Calculated properties

t-ZrO₂ (110) slab in vacuum (P42/nmc, 8 cation layers), indexed on a 3.6 × 3.6 × 5.2 Å cell, with 2 × (O replaced by 2 F) on each face per 26 Å² cell / LDA on r²SCAN+rVV10 geometries (remark: not checked against measurements; it may have no barrier to the lower form; only metastable) / surface energy (mean of both faces, relative to the crystal and free HF and H2O at 0 K): -1.39 J/m² / energy relative to the bulk monoclinic (P21/c) phase and free HF and H2O at 0 K: -232.9 meV per cation / energy change from the bare film (per O replaced by 2 F, taking up HF and giving off H2O, negative if favorable): -2.869 eV / magnitude of the difference between its faces' vacuum levels: 0.00 eV